Simulation summary

We ran transition-state theory on r2SCAN+rVV10 on the reaction O-H* + HfCl4 → O-HfCl3* + HCl at a full inhibitor layer of butylphosphonic acid (bound by BuPO3H2 + OH* → PC4H10O3* + H2O; 4.5 per nm²) on hydroxylated m-ZrO2(-111), bridging OH coverage 4.5 nm⁻² (1.33 nm² cell, gas at 10 Pa) (remark: not checked against measurements; from a constrained structure, not a true saddle; the final products' energy is unknown; the reference layer relaxed to a lower form; with estimated vibrations) and found that its log10 of the net rate per site in s⁻¹, ignoring competing reactions (150 °C) is -43.9, its log10 of the net rate per site in s⁻¹, ignoring competing reactions (250 °C) is -33.6 and its log10 of the net rate per site in s⁻¹, ignoring competing reactions (350 °C) is -28.2.
We ran PBE0-D3(BJ)//ωB97X-D3(BJ) on the gas-phase dissociative electron attachment e⁻ + PH2(tBu) → PH2 + tBu⁻ (remark: not checked against measurements) and found that its thermochemical threshold energy at 0 K is 2.85 eV.
When a Hf atom (in C2H7HfO3Zn; bonded to 3 O, and to 2 O of the surface) of the adsorbed product of the step Hf-O-H* + ZnEt2 → Hf-O-ZnEt* + C2H6 (earlier: HfCl4 binds at O-H and loses Cl as HCl, then H2O replaces the grafted group's Cl with OH, releasing HCl (three times)) on OH-terminated α-cristobalite SiO2(101) bearing 4.9 single Si–OH groups per square nanometer (coverage 0.61 per nm²) is calculated with r2SCAN on r2SCAN+rVV10 geometries (remark: the product may have lower forms), the Bader charge of Hf (ground state) is 2.60 e, the Bader charge of Hf (with the core hole, counting its charge) is 2.76 e and the adsorbate's gain of Bader electrons with the core hole (which overstates the charge transfer) is 0.32.
When an In atom (with a share of the trapped electrons; neighbours O at 2.10, 2.20, 2.30 and 2.42 Å; nearest metal Zn at 2.58 Å; 3.84 Å from the defect) at interstitial H (charge -1; as a hydroxyl; nearest metals Zn at 2.4 Å, Zn at 2.5 Å, Ga at 2.5 Å, Ga at 2.8 Å and In at 3.2 Å) in amorphous phase of In-Ga-Zn-O with 1:1:4 cation stoichiometry is calculated with r2SCAN (remark: not checked against measurements; a learned potential made the glass; it may ionize in a larger cell; metals trap two of the electrons, and in HSE06 such forms are almost never as stable as charge +1; includes a lasting rearrangement of the glass; without the cell's charged background, about 0.2 eV higher per unit of positive charge; with the core hole its sign may differ), the initial-state In 1s binding-energy shift (relative to its element's mean in the defect-free film) is -0.04 eV and the initial-state In 1s binding-energy shift (relative to the same atom without the defect) is -0.21 eV.
We ran ωB97M(2)//PBE0-D3(BJ) on the gas-phase reaction Si(NMe2)3(OEt) → Si(NMe2)3(OH) + C2H4 (remark: not checked against measurements) and found that its reaction enthalpy at 298 K is 60.9 kJ/mol.
We ran r2SCAN on an O vacancy with added H and F near the interface of amorphous Al2O3 on bixbyite In2O3(001) (0.0 Å into the bixbyite In2O3 from interface 1) (remark: one site in one model; not checked against measurements) and found that its binding energy (positive if bound) relative to a free H atom and a free F atom (charge +2 before and after) is 9.48 eV, its binding energy (positive if bound) relative to a free H atom and a free F atom (charge 0 before and after) is 7.63 eV, its binding energy (positive if bound) relative to a free H atom and a free F atom (Fermi level at the VBM of bixbyite In2O3) is 9.48 eV, its binding energy (positive if bound) relative to a free H atom and a free F atom (Fermi level at mid-gap of bixbyite In2O3) is 9.48 eV and its binding energy (positive if bound) relative to a free H atom and a free F atom (Fermi level at the CBM of bixbyite In2O3) is 9.11 eV.
When one impact of a neutral 48 eV Ar atom on graphite(0001) slab (incident along the normal, aimed at a point 0.1 Å from the highest C atom, on a line that passes 0.10 Å from C at the top and 1.36 Å from C at the top, slab at 0 K, depths below the host's highest atom, negative above it) is calculated with r2SCAN molecular dynamics (remark: one trajectory, not a mean), the kinetic energy of the slab (at 39.2 fs) is 17.07 eV, the kinetic energy of the slab (at 75 fs) is 16.16 eV, the kinetic energy of the slab (at 88.9 fs) is 19.05 eV, the kinetic energy of the slab (at 102.8 fs) is 16.76 eV, the kinetic energy of the slab (at 128.6 fs) is 17.81 eV and the kinetic energy of the slab (at 140.9 fs) is 22.79 eV.
When one HF molecule in Si32P4O74 model of phosphosilicate glass with one phosphorus atom per eight silicon atoms (at one cell's bottleneck, in a ring of 7 Si and 7 O atoms, centred 2.52 Å from the nearest atom of the undisturbed glass, closest contact H to O 1.80 Å, at the transition state) is calculated with r2SCAN+rVV10 (remark: the glass is a bond-switching model), the Bader charge of the molecule is -0.04 e, the bond length in the molecule is 0.946 Å, the largest displacement of an atom of the glass is 0.22 Å and the strain energy of the glass is 0.10 eV.
When N on O's site in amorphous In-Ga-Zn oxide (In:Ga:Zn = 5:1:3) (at an O site originally bonded to In at 2.07 Å, Zn at 2.15 Å, In at 2.23 Å, In at 2.34 Å) is calculated with r2SCAN (remark: a learned potential made the glass; not checked against measurements, and a related check on crystals missed; a single hole may be bound too weakly; one site in one model; may include the glass's own relaxation), the transition level below conduction band (0/-1) is -0.05 eV and the transition level above valence band (0/-1) is 1.23 eV.
We ran PBEsol at r2SCAN's lattice on a native oxygen interstitial neighboring an interstitial hydrogen atom in ZrHfO4 (Pc) (polar orthorhombic phase, Hf and Zr in alternate (001) planes, charge +1, at a 3-fold site of O, C1 symmetry) and found that its bond length H-O (at the defect) is 0.987 Å, its distance H···O (to the nearest acceptor that the defect's H faces) is 2.087 Å and its bond length O-O (at the defect) is 1.442 Å.
When (Ca, F) co-doped anatase TiO2 (1 Ca_Ti + 2 F_O in 8 f.u.) (lowest arrangement found, stress-free, space group P-42m, the ideal anatase cell's axes a ≤ b) is calculated with PBEsol (remark: not checked against measurements), the lattice constant a is 3.782 Å, the lattice constant b is 3.782 Å, the lattice constant c is 10.305 Å and the volume per formula unit is 36.86 Å³.
When the gas-phase dissociative ionization e⁻ + ZrCl2(OiPr) → ZrCl(OiPr) + Cl⁺ + 2 e⁻ is calculated with PBE0-D3(BJ)//ωB97X-D3(BJ) (remark: not checked against measurements; a ground state's spin is unsure), the thermochemical threshold energy at 0 K is 18.31 eV.
When Cl adatom on clean Ag(111) (coverage 0.87 per nm²) is calculated with r2SCAN+rVV10, the deformation energy of the surface is 0.06 eV, the interaction energy of the deformed adsorbate and surface is -3.41 eV, the nonlocal dispersion term of the adsorption energy is -0.17 eV, the zero-point energy change on adsorption is 0.02 eV and the highest harmonic wavenumber of the adsorbate is 223 cm-1.
When Ni(cyclo[CCHCHCHCH]) adsorbed on Ni/Si-terminated NiSi(010) (axes b < a < c) is calculated with rev-vdW-DF2, the net Bader charge on the adsorbate is -1.47 e, the work function change on adsorption (one adsorbate per 1.16 nm²) is -0.40 eV and the highest harmonic wavenumber of the adsorbate is 3130 cm-1.
When the reaction CHCC(O)CHCCC* → CHCC(O)CHC* + C2* on Ir(211) is calculated with harmonic transition-state theory on RPBE//rev-vdW-DF2, the log10 of the forward rate constant in s⁻¹ (200 °C) is -3.1, the log10 of the forward rate constant in s⁻¹ (300 °C) is -0.2, the log10 of the forward rate constant in s⁻¹ (400 °C) is 1.8 and the log10 of the backward rate constant in s⁻¹ (300 °C, per site at unit coverages) is -4.3.
We ran rev-vdW-DF2 on Al(CH3CH(CH2)CH3)3F adsorbed on a (110)-oriented, aluminum-terminated Al3Ta substrate (remark: this method missed its lab check) and found that its formation energy (against Al(s), CH4(g), HF(g) and H2(g)) is 4.34 eV.
When the gas-phase dissociative electron attachment e⁻ + AlBr2 → AlBr + Br⁻ is calculated with PBE0-D3(BJ)//ωB97X-D3(BJ) (remark: not checked against measurements), the thermochemical threshold energy at 0 K is -0.77 eV.
When cyclo[C(CHC)CH(O)CHCHCHCH]_ad + O_ad → cyclo[C(CHC)CH(O)CCHCHCH]_ad + OH_ad on the (10-15) surface of Ru is calculated with r2SCAN+rVV10//rev-vdW-DF2 (remark: the same calculation in rev-vdW-DF2 missed its lab check), the activation barrier from the separately adsorbed reactants is 1.97 eV.
When boron-doped Al0.67Sc0.33N, rocksalt phase, doping level 4.17% of cation sites (stress-free, one quasi-random Al30Sc16B2N48 cell) is calculated with HSE06 on r2SCAN+rVV10 geometries (remark: not checked against measurements), the highest filled level relative to the wurtzite phase's (aligned at the anions) is 0.62 eV and the lowest empty level relative to the wurtzite phase's (aligned at the anions) is -0.62 eV.
When an O atom (bonded to 1 In, 1 Ga and 2 Zn; 3.89 Å from the defect) at interstitial H (charge -1; as a hydroxyl; nearest metals Ga at 2.5 Å, Ga at 2.7 Å, In at 2.8 Å, Ga at 3.2 Å and Zn at 3.2 Å) in a-InGaZnO4 is calculated with r2SCAN (remark: not checked against measurements; a learned potential made the glass; it may ionize in a larger cell; metals trap two of the electrons, and in HSE06 such forms are almost never as stable as charge +1; includes a lasting rearrangement of the glass; without the cell's charged background, about 0.2 eV higher per unit of positive charge; with the core hole its sign may differ), the initial-state O 1s binding-energy shift (relative to its element's mean in the defect-free film) is 0.16 eV and the initial-state O 1s binding-energy shift (relative to the same atom without the defect) is -0.05 eV.
We ran optB88-vdW//rev-vdW-DF2 on the reaction H2O* + Br* → HBr* + OH* on Si-terminated tetragonal MoSi2(112) (remark: not checked against measurements) and found that its reaction energy (each species adsorbed separately) is 0.31 eV.
We ran DD-RSH-CAM on substitutional antimony on the selenium site in alpha-GeSe (remark: may be too deep; this method missed its lab check) and found that its transition level above valence band (0/-1) is 0.29 eV and its transition level below conduction band (0/-1) is 1.00 eV.
When Sb_As at the (111) CTB in BAs (F-43m) (a rotation twin, charge 0) is calculated with HSE06 on r2SCAN geometries (VASP) (remark: not checked against measurements), the segregation energy (on the site nearest the fault plane, negative if bound) is -0.060 eV.
When sulfur atom replacing aluminum at the Σ3 [1-10](111) symmetric tilt grain boundary in RuAl of CsCl type (one solute atom per 0.62 nm²) is calculated with PBEsol (remark: not checked against measurements; the fracture surfaces are metastable), the Rice-Wang change in the work of separation per solute atom (negative if embrittling) (solute left where the cleavage finds it) is -1.56 eV.
We ran transition-state theory on RPBE with r2SCAN+rVV10's prefactor on a H adatom on Pt(111) (remark: the same calculation in r2SCAN+rVV10 missed its lab check on barriers; only a scale, as the barrier is under 3 kT) and found that its rate per path of hopping in the easiest direction (25 °C) is 7.5e+11 s⁻¹, its rate per path of hopping in the easiest direction (100 °C) is 1.3e+12 s⁻¹, its rate per path of hopping in the easiest direction (250 °C) is 2.6e+12 s⁻¹ and its rate per path of hopping in the easiest direction (400 °C) is 3.7e+12 s⁻¹.
We ran HSE06 on r2SCAN geometries on cleavage on the (11-20) plane of LiTaO3 (R3c) (LiNbO3-type structure, a cut that shares one atomic plane's atoms between the two sides, with Li and Ta outermost on both sides) (remark: not checked against measurements; may depend on the slab's thickness; the slab may have begun to change phase, so it may depend on the thickness) and found that its relaxed work of separation (both faces together, in the 1×1 cell) is 2.57 J/m².
We ran PBEsol on r2SCAN geometries on one impact of a neutral 25 eV Ar atom on chlorine-terminated Si0.5Ge0.5 (100) in the 2×1 reconstruction with singly capped dimer atoms (incident along the normal, on a line that passes 0.53 Å from Cl 2.0 Å above the top and 1.22 Å from Ge at the top, slab at 0 K, at the moment of the greatest force on the projectile) (remark: not checked against measurements; one trajectory, not a mean) and found that its potential energy (relative to the slab at rest and the projectile far away) is 11.86 eV.
When the reaction O-H* + RuCpEt(CO)2 → O-RuEt(CO)2* + CpH (RuCpEt(CO)2 = dicarbonyl(cyclopentadienyl)(ethyl)ruthenium) on amorphous TiO2 with 4.1 OH/nm² (1.46 nm² cell, gas at 10 Pa) is calculated with transition-state theory on r2SCAN+rVV10 (remark: this method missed its lab check on sticking probabilities; a higher saddle may lie on the way; one patch of a glass that a learned potential made; with estimated vibrations), the log10 of the net rate per site in s⁻¹, ignoring competing reactions (150 °C) is -8.6, the log10 of the net rate per site in s⁻¹, ignoring competing reactions (250 °C) is -6.7, the log10 of the net rate per site in s⁻¹, ignoring competing reactions (350 °C) is -5.4 and the log10 of the net rate per site in s⁻¹, ignoring competing reactions (450 °C) is -4.4.
When the reaction Mo(CO)6 → Mo(CO)5* + CO at a full inhibitor layer of butylamine (bound by BuNH2 → C4H11N*; 1.7 per nm²), less one molecule per cell, on a-Si3N4 slab terminated by NH2 (4.3 nm⁻²) and NH (4.3 nm⁻²) (1.16 nm² cell, gas at 10 Pa) is calculated with transition-state theory on optB88-vdW//r2SCAN+rVV10 (remark: not checked against measurements; its edge-sharing tetrahedra may be unusually reactive; one patch of a glass that a learned potential made; the slab has a lower form; with estimated vibrations), the Arrhenius activation energy of the reaction from the adsorbed state (250 °C) is 1.13 eV, the log10 of the rate constant of the reaction from the adsorbed state in s⁻¹ (250 °C) is 1.3, the log10 of the reverse rate constant in s⁻¹ (250 °C) is 8.1 and the log10 of the reaction probability per collision (250 °C) is -8.8.
When the reaction MoF5* + Zn* → MoF4* + ZnF* on the Mo(110) surface is calculated with harmonic transition-state theory on RPBE//rev-vdW-DF2 (remark: only an estimate, as no saddle converged), the log10 of the forward rate constant in s⁻¹ (200 °C, per site at unit coverages) is 5.1, the log10 of the forward rate constant in s⁻¹ (300 °C, per site at unit coverages) is 6.4, the log10 of the forward rate constant in s⁻¹ (400 °C, per site at unit coverages) is 7.3 and the log10 of the backward rate constant in s⁻¹ (300 °C, per site at unit coverages) is 4.3.
We ran PBEsol on the band of the bend of OH bonded to two Hf (the highest in wavenumber of 5 such; one mode per cell) at the reacting site after the step O-H* + HfCl4 → O-HfCl3* + HCl on hydroxylated monoclinic HfO2(001) slab carrying 7.6 bridging OH groups per square nanometer (1.1 nm² cell) (remark: not checked against measurements; the product may have lower forms) and found that its infrared intensity (per cell, field normal to the surface) is 0.1 km/mol.
When an extra Ru atom in PSG with P:Si = 1:8 (Fermi level at mid-gap) is calculated with PBEsol on r2SCAN geometries (remark: not checked against measurements; the glass is a bond-switching model), the most stable charge state is 0.00 e.